First-principles data

| compound | symmetry | system | method | ionization potential (IP) [eV] |
|---|---|---|---|---|
| Nb3ReSe8 | Cm | sheet, 1 layer | r2SCAN+D3(BJ) | 5.54 |